Computed values

hydroxylated monoclinic ZrO2(-111), with 4.5 bridging OH per nm², surface Zr atom (bonded to 6 O, and to S of the adsorbate; 1.8 Å below the adsorbate-free surface's top heavy atom; one of 2 alike) beside reacted H2S (split into SH (on Zr) and H (on O)), coverage 0.75 per nm² by HSE06 ΔSCF on r²SCAN+rVV10 geometries (remark: its lab check passed, but had no case like this; other products may be lower; less sure for a transition metal in a compound) → XPS chemical shift of Zr 3d5/2 from the substrate component -0.02 eV